{"compound": "YC", "space_group": "R-3m", "method": "r2SCAN", "DOS near EF (about ±0.2 eV) [states/eV per atom]": 0.405, "avg. Fermi velocity vF [10⁵ m/s]": 3.356, "ħω_p,c [eV]": 1.565, "⟨ρλ⟩ (orientational average) [10⁻¹⁶ Ω m²]": 22.33, "basal-plane ρλ [10⁻¹⁶ Ω m²]": 16.59, "out-of-plane (c-axis) ρλ product [10⁻¹⁶ Ω m²]": 72.52}
{"compound": "HfZr₃CN₃", "space_group": "Pmm2", "method": "MS1", "remark": "doubtful: the k-mesh, or the interpolation on it, may be too coarse", "DOS near EF (about ±0.2 eV) [states/eV per atom]": 0.297}
{"compound": "InGa2NAs2", "space_group": "Imm2", "system": "+3.38% shear strain between [100] and [001]", "method": "r2SCAN", "DOS near EF (about ±0.2 eV) [states/eV per atom]": 0.044, "E_strain [meV/atom]": 4.025, "tangential stress [GPa]": 1.908}
{"compound": "Ag2Ga2Se3Te", "space_group": "R3m", "method": "rVV10", "DOS near EF (about ±0.2 eV) [states/eV per atom]": 0.523}
{"compound": "TiAl2", "space_group": "Cmmm", "system": "+2.25% shear strain between [100] and [001]", "method": "HSE06", "DOS near EF (about ±0.2 eV) [states/eV per atom]": 0.294, "E_strain [meV/atom]": 2.499, "tangential stress [GPa]": 2.279}
{"compound": "AgCuSn", "space_group": "Cc", "system": "cell parameters taken from AgCuAl", "method": "SG4", "DOS near EF (about ±0.2 eV) [states/eV per atom]": 0.255}
{"compound": "WAuNi₂", "space_group": "I-4m2", "method": "LDA", "DOS near EF (about ±0.2 eV) [states/eV per atom]": 0.774, "avg. Fermi velocity vF [10⁵ m/s]": 2.676}
{"compound": "Ti₂Hg", "space_group": "I4/mmm", "method": "r2SCAN", "DOS near EF (about ±0.2 eV) [states/eV per atom]": 0.771, "avg. Fermi velocity vF [10⁵ m/s]": 2.758}